Simulation summary

compound, system, method, remark, "vertical defect level above the valence band edge of amorphous InGaZn4O7, charge state +1 to 0 [eV]", "reorganization energy in the final charge state, q = +1 → 0 [eV]", ΔQ = (Σ mi ΔR_i²)^½ between charge states +1 and 0 [amu^½ Å]
zinc on the hafnium site near the interface of a-HfO2 on a-InGaZn4O7, "a-HfO2 side, 2.5 Å from interface 1, site with 7 O nearest neighbors", HSE06, one site in one model; a metastable level; this method missed its lab check; includes rebonding, 2.88, 1.64, 9.7